First-principles data

* rhombohedral Ni2Fe3Sn(PO4)6 (R3): r2SCAN+U N(EF) 0.27 per eV per atom
* Rb3Tl2US6 (C2/m): r2SCAN+rVV10 N(EF) 0.24 per eV per atom
* Ir2Zn2Ga (P4/mbm): r²SCAN N(EF) 0.28 per eV per atom
* Ca4Pt4Ge3 (C2/c): r²SCAN N(EF) 0.28 per eV per atom
* hexagonal CePt3Be2 (P6/mmm): r²SCAN N(EF) 0.41 per eV per atom
* Ni2FeTe2 (P21/m): r²SCAN N(EF) 0.44 per eV per atom
* rhombohedral Mg2NiCr3S8 (R-3m): r²SCAN N(EF) 0.15 per eV per atom
* hexagonal Ca5Ga2Al3Sn (P-6m2): r²SCAN N(EF) 0.38 per eV per atom
* trigonal Hf3TiC2Se2 (P3m1): r²SCAN N(EF) 0.19 per eV per atom
* Y5P4Se (C2/m): r²SCAN N(EF) 0.18 per eV per atom
* monoclinic Ti3AuC (P2_1/m): r²SCAN N(EF) 0.61 per eV per atom
* Ti6RuAs2 (P-62m): r²SCAN N(EF) 0.88 per eV per atom